Relaxed structures from a DFT study of an As vacancy near the interface of pseudomorphic In0.5Ga0.5P on GaAs(001)

They can include metastable forms and reference structures, such as a clean host or a free molecule. Learned potentials proposed many of the starting structures, and made any amorphous part.

A periodic cell (As95Ga152In40P96, charge -3), relaxed in HSE06:
383
Lattice="11.3359 11.3359 0 -11.3359 11.3359 0 0 0 33.8213" pbc="T T T"
Ga -2.838 2.839 0.621
Ga 2.829 2.838 0.621
Ga -5.674 5.675 0.65
Ga -8.507 8.508 0.619
Ga -2.841 8.508 0.618
Ga 2.829 8.506 0.619
Ga 8.499 8.507 0.619
Ga -0.009 11.341 0.648
Ga -2.84 14.175 0.617
Ga 2.829 14.179 0.616
Ga -0.005 17.01 0.649
Ga -0.004 0.005 0.652
Ga -0.005 5.672 0.652
Ga 5.663 5.671 0.65
Ga -5.674 11.341 0.651
Ga 5.664 11.341 0.651
As 7.068 7.112 2.05
As 1.394 12.786 2.043
As -1.414 15.574 2.048
As 1.399 1.446 2.054
As -1.414 4.237 2.055
As -4.272 7.116 2.051
As 1.399 7.113 2.053
As -7.083 9.907 2.053
As -1.416 9.907 2.051
As 4.254 9.905 2.051
As -4.27 12.782 2.051
As 7.067 12.781 2.053
As -7.081 15.573 2.053
As 4.253 15.576 2.051
As 1.398 18.451 2.052
As -1.413 21.241 2.053
Ga 2.82 11.35 3.444
Ga -0.008 2.842 3.501
Ga -2.845 5.679 3.455
Ga 2.825 5.674 3.459
Ga -5.678 8.512 3.498
Ga -0.011 8.511 3.495
Ga 5.661 8.509 3.495
Ga -8.51 11.345 3.46
Ga -2.846 11.344 3.457
Ga 8.496 11.345 3.459
Ga -5.677 14.176 3.499
Ga -0.01 14.18 3.494
Ga 5.659 14.181 3.495
Ga -2.841 17.011 3.454
Ga 2.826 17.016 3.457
Ga -0.006 19.848 3.499
As -4.259 4.273 4.89
As 1.411 4.269 4.895
As -1.435 7.09 4.89
As 4.239 7.087 4.889
As -9.926 9.939 4.895
As -4.262 9.941 4.894
As 1.409 9.946 4.88
As 7.08 9.934 4.889
As -7.102 12.757 4.895
As -1.433 12.757 4.889
As 4.227 12.758 4.88
As 9.904 12.756 4.895
As -4.254 15.605 4.889
As 1.41 15.606 4.889
As -1.431 18.422 4.889
As 4.232 18.429 4.894
Ga -0.009 0.015 6.332
Ga 2.819 2.843 6.328
Ga -2.844 2.852 6.32
Ga -5.681 5.684 6.321
Ga -0.018 5.679 6.323
Ga 5.658 5.674 6.323
Ga -8.513 8.521 6.328
Ga -2.849 8.515 6.317
Ga 2.821 8.522 6.303
Ga 8.496 8.512 6.32
Ga -5.687 11.347 6.332
Ga -0.014 11.348 6.319
Ga 5.648 11.349 6.306
Ga -2.847 14.178 6.318
Ga 2.822 14.184 6.316
Ga -0.007 17.018 6.322
As 1.401 1.435 7.744
As -1.429 4.262 7.737
As 4.24 4.263 7.734
As -4.27 7.105 7.732
As 1.402 7.117 7.71
As 7.076 7.095 7.731
As -1.433 9.934 7.732
As 4.243 9.927 7.724
As 9.906 9.93 7.734
As -4.27 12.771 7.737
As 1.409 12.762 7.732
As 7.053 12.769 7.71
As -1.424 15.593 7.729
As 4.235 15.602 7.732
As 1.4 18.442 7.737
As -7.112 9.946 7.753
Ga 2.807 5.695 9.142
Ga 8.475 11.363 9.142
Ga -0.014 2.848 9.189
Ga -2.852 5.686 9.162
Ga -5.688 8.522 9.162
Ga -0.019 8.51 9.158
Ga 5.658 8.512 9.162
Ga -2.858 11.346 9.163
Ga 2.829 11.341 9.162
Ga -8.53 11.365 9.207
Ga -5.702 14.169 9.18
Ga -0.008 14.178 9.159
Ga 5.66 14.189 9.158
Ga -2.84 17.011 9.16
Ga 2.824 17.029 9.163
Ga 0.001 19.873 9.18
As 1.394 4.319 10.548
As 9.85 12.777 10.547
As -7.111 7.121 10.584
As -1.43 7.102 10.569
As 4.245 7.092 10.564
As -4.286 9.944 10.584
As 1.414 9.915 10.57
As 7.079 9.924 10.564
As -7.145 12.818 10.62
As -1.425 12.76 10.571
As 4.253 12.757 10.57
As -4.262 15.594 10.569
As 1.41 15.595 10.571
As 7.069 15.599 10.569
As -1.425 18.434 10.569
As 1.353 21.316 10.621
Ga -2.787 2.928 12.037
Ga -0.095 5.621 12.033
Ga -5.672 5.693 11.981
Ga 5.665 5.681 12.004
Ga -2.859 8.505 11.984
Ga 2.816 8.48 12.011
Ga 8.49 8.507 12.008
Ga -8.525 8.562 12.008
Ga -0.008 11.331 11.989
Ga -5.728 11.359 12.004
Ga 5.688 11.354 12.007
Ga -2.85 14.174 11.997
Ga 2.838 14.178 11.993
Ga -0.004 17.021 11.994
Ga -0.1 0.102 12.076
Ga 2.735 2.936 12.079
As 4.258 4.314 13.416
As 1.42 7.036 13.402
As -4.225 7.056 13.413
As -1.424 9.917 13.403
As 4.249 9.924 13.396
As 9.86 9.918 13.417
Ga -9.894 12.729 13.405
As -4.26 12.749 13.409
As 1.424 12.743 13.402
As 7.13 12.747 13.402
As -1.426 15.6 13.406
As 4.255 15.597 13.403
As -4.248 18.416 13.407
As 1.418 18.428 13.409
As -1.227 4.064 13.509
As -7.132 9.969 13.462
Ga -2.727 5.559 14.733
Ga -5.667 8.501 14.777
Ga 0.006 8.463 14.788
Ga 5.667 8.502 14.812
Ga -2.841 11.329 14.834
Ga 2.842 11.327 14.844
Ga -5.703 14.17 14.803
Ga 0 14.17 14.798
Ga 5.705 14.164 14.788
Ga 2.84 17.011 14.834
Ga 0 19.874 14.804
Ga 2.778 5.6 14.928
Ga -8.578 11.413 14.945
Ga 8.567 11.392 14.929
Ga -2.839 17.01 14.854
As -1.194 1.55 16.036
As 1.299 4.011 16.035
As -4.203 4.205 16.212
As -1.38 7.043 16.212
As -7.057 7.095 16.237
As 4.259 7.1 16.232
As -4.25 9.879 16.236
As 1.409 9.882 16.228
As 7.079 9.899 16.233
As -1.405 12.768 16.234
As 4.277 12.77 16.228
As -4.266 15.561 16.238
As 1.412 15.565 16.234
As -1.4 18.447 16.239
As -7.042 12.777 16.302
As 1.402 21.205 16.302
Ga 0.101 5.544 17.518
Ga -2.715 2.731 17.55
Ga 2.793 2.907 17.61
Ga -5.624 5.634 17.595
Ga 5.664 5.672 17.639
Ga -2.8 8.456 17.626
Ga -5.639 11.333 17.646
Ga 0.009 11.321 17.625
Ga 5.682 11.324 17.636
Ga 11.264 11.38 17.579
Ga 0.002 17.003 17.634
Ga 2.844 8.485 17.668
Ga 8.499 8.508 17.672
Ga -2.833 14.168 17.666
Ga 2.849 14.161 17.657
Ga 2.835 19.811 17.678
P -1.447 4.307 18.907
P -4.175 6.981 18.948
P 1.48 6.962 18.929
P -9.853 12.658 18.928
P 7.176 12.66 18.932
P 4.205 4.335 18.97
P -7.127 9.989 18.965
P -1.462 9.98 18.952
P 4.195 10 18.967
P 9.865 9.995 18.968
P -4.164 12.657 18.984
P 1.481 12.661 18.96
P -1.467 15.664 18.968
P 4.216 15.659 18.952
P -4.187 18.331 18.97
P 1.484 18.306 18.985
In 0.015 2.818 20.319
Ga -2.796 5.63 20.348
In -5.65 8.483 20.344
In 0.019 8.465 20.329
In 5.702 14.149 20.331
Ga 2.845 5.666 20.383
In 5.672 8.498 20.361
Ga -8.508 11.341 20.365
Ga -2.807 11.318 20.397
Ga 2.841 11.329 20.397
Ga 8.503 11.324 20.384
In -5.664 14.164 20.352
In 0.009 14.16 20.36
Ga -2.83 16.999 20.4
Ga 2.852 16.978 20.397
In 0.005 19.835 20.352
P -4.107 4.22 21.781
P 1.548 4.22 21.786
P -1.533 7.085 21.781
P 4.13 7.101 21.804
P -9.782 9.892 21.791
P -4.113 9.883 21.796
P 1.544 9.881 21.789
P 7.213 9.892 21.805
P -7.205 12.763 21.792
P -1.525 12.761 21.808
P 4.142 12.771 21.791
P 9.804 12.767 21.786
P -4.118 15.555 21.803
P 1.554 15.55 21.806
P -1.532 18.435 21.804
P 4.141 18.428 21.796
Ga -2.822 2.823 23.212
In -5.649 5.652 23.175
In 0.01 5.655 23.174
Ga -8.493 8.495 23.215
Ga -2.819 8.483 23.213
Ga 2.839 8.497 23.225
In -11.33 11.33 23.173
In -5.661 11.327 23.175
In 0.014 11.319 23.189
In 5.672 11.33 23.188
Ga -8.497 14.165 23.212
Ga -2.825 14.161 23.227
Ga 2.849 14.157 23.226
In -5.662 16.997 23.185
In 0.009 16.996 23.187
Ga -2.829 19.832 23.226
P -1.523 4.252 24.627
P 4.142 4.251 24.63
P -4.13 7.068 24.627
P 1.531 7.071 24.629
P -7.19 9.919 24.627
P -1.524 9.914 24.63
P 4.141 9.923 24.635
P 9.814 9.923 24.63
P -9.802 12.74 24.625
P -4.134 12.736 24.63
P 1.54 12.735 24.634
P 7.204 12.743 24.629
P -1.521 15.587 24.635
P 4.15 15.588 24.63
P -4.134 18.408 24.634
P 1.538 18.409 24.63
In 0.005 2.828 26.035
Ga -2.827 5.66 26.041
Ga 2.838 5.663 26.041
In -5.661 8.494 26.035
In 0.005 8.493 26.042
In 5.672 8.497 26.042
Ga -8.498 11.332 26.037
Ga -2.829 11.327 26.04
Ga 8.507 11.332 26.041
In -5.664 14.164 26.038
In 0.008 14.162 26.042
In 5.676 14.164 26.042
Ga -2.829 16.999 26.044
Ga 2.842 16.999 26.04
In 0.006 19.834 26.038
Ga 2.84 11.33 26.05
P -4.135 4.253 27.467
P 1.531 4.252 27.464
P -1.527 7.076 27.467
P 4.139 7.078 27.466
P -9.803 9.922 27.463
P -4.136 9.918 27.465
P 1.53 9.919 27.47
P 7.2 9.922 27.466
P -7.196 12.745 27.464
P -1.527 12.743 27.465
P 4.143 12.747 27.47
P 9.81 12.747 27.465
P -4.137 15.588 27.465
P 1.534 15.589 27.465
P -1.526 18.415 27.465
P 4.143 18.414 27.465
Ga -2.831 2.832 28.865
In -5.665 5.666 28.898
In 0.002 5.664 28.898
Ga -8.499 8.501 28.861
Ga -2.833 8.499 28.864
Ga 2.835 8.499 28.867
In -11.334 11.334 28.896
In -5.667 11.333 28.895
In 0.001 11.333 28.9
In 5.671 11.333 28.901
Ga -8.501 14.168 28.863
Ga -2.833 14.167 28.863
Ga 2.837 14.169 28.866
In -5.667 17.001 28.897
In 0.003 17.002 28.896
Ga -2.832 19.837 28.864
P -1.543 4.233 30.303
P 4.124 4.233 30.3
P -4.127 7.104 30.302
P 1.54 7.103 30.302
P -7.211 9.902 30.3
P -1.544 9.9 30.302
P 4.125 9.901 30.303
P 9.793 9.902 30.3
P -9.795 12.773 30.3
P -4.128 12.772 30.298
P 1.541 12.773 30.301
P 7.21 12.773 30.302
P -1.543 15.569 30.299
P 4.126 15.57 30.302
P -4.127 18.441 30.299
P 1.542 18.442 30.298
In -0.001 2.835 31.734
Ga -2.836 5.67 31.702
Ga 2.832 5.669 31.701
In -5.67 8.504 31.732
In -0.002 8.502 31.734
In 5.667 8.503 31.734
Ga -8.504 11.338 31.7
Ga -2.838 11.338 31.699
Ga 2.832 11.338 31.702
Ga 8.501 11.338 31.701
In -5.67 14.17 31.731
In -0.002 14.172 31.732
In 5.668 14.172 31.734
Ga -2.836 17.006 31.699
Ga 2.832 17.008 31.699
In -0.001 19.84 31.731
P -4.198 4.339 33.141
P 1.469 4.338 33.141
P -1.478 7.005 33.141
P 4.19 7.005 33.139
P -9.867 10.007 33.139
P -4.2 10.008 33.139
P 1.468 10.007 33.139
P 7.138 10.007 33.139
P -7.146 12.674 33.139
P -1.48 12.674 33.136
P 4.19 12.674 33.14
P 9.859 12.673 33.141
P -4.199 15.675 33.137
P 1.469 15.677 33.136
P -1.477 18.342 33.137
P 4.189 18.343 33.139
